{"compound": "amorphous Ga-Zn oxide (Ga:Zn = 1:5)", "system": "nearest metal to an H on metal at interstitial H (charge -1)", "method": "LAK on r2SCAN geometries", "remark": "such values missed their lab check; a learned potential made the glass; some sites include a lasting rearrangement of the glass; most sites probably have a lower form", "arithmetic mean of the unsigned ⁶⁷Zn quadrupole couplings C_Q (eQV_zz/h) at 26 such zinc sites [MHz]": 20.3, "smallest magnitude of C_Q = e²qQ/h for ⁶⁷Zn among 26 sites where the species is Zn [MHz]": 4.3, "26-site maximum of the magnitude of C_Q = eQV_zz/h for Zn-67 where the atom in question is Zn [MHz]": 41.4, "standard deviation (1σ) of the magnitude of the ⁶⁷Zn quadrupolar coupling constant C_Q over 26 Zn sites [MHz]": 9.1, "mean ⁶⁷Zn abs(C_Q), 23 sites bonded to 3 O and 1 H [MHz]": 21.0, "mean ⁶⁷Zn abs(C_Q), 3 sites bonded to 4 O and 1 H [MHz]": 14.7}